Calculated properties

Crystal  System  Theory  Remark  Theoretical intrinsic coercivity from the steepest slope of the polarization-reversal path, forward [MV/cm]  Ideal coercive field from the steepest point of the switching energy profile, backward [MV/cm]
Sr- and Mo-codoped o-HfO2 (Pca2₁), Sr at 3.12% and Mo at 3.12% of the cation sublattice  zero pressure, single Hf30SrMoO64 SQS realization, uniform (no nucleation or domain walls) switching via Pbcm with through-plane O displacement past the cations  r2SCAN  the same calculation in r2SCAN+rVV10 missed its lab check; real films switch at far lower fields  18.8  20.1
(Ca, Sn)-codoped w-AlN with Ca on 12.5% and Sn on 12.5% of cation sites  unstressed, one Al36Ca6Sn6N48 SQS, uniform polarity inversion across the flat-layer hexagonal state  r2SCAN+rVV10  this method missed its lab check; real films switch at far lower fields  28.8  26.2